Calculated properties

Crystal; Space group; Functional; Result
Sr2MgPtO6; R-3; r2SCAN meta-GGA; "Pt 5d orbital occupancy per atom 7.0; mean energy of the filled platinum 5d states measured from the Fermi level -5.38 eV; O 2p orbital occupancy per atom 5.1; mean energy of the filled oxygen 2p states measured from the Fermi level -2.53 eV"
Ba₂GdNbO₆; Fm3̄m, cubic; r2SCAN meta-GGA; "Nb–O nearest-neighbor distance 1.99 angstrom; Gd–O nearest-neighbor distance 2.27 angstrom; Ba–O nearest-neighbor distance 3.02 angstrom"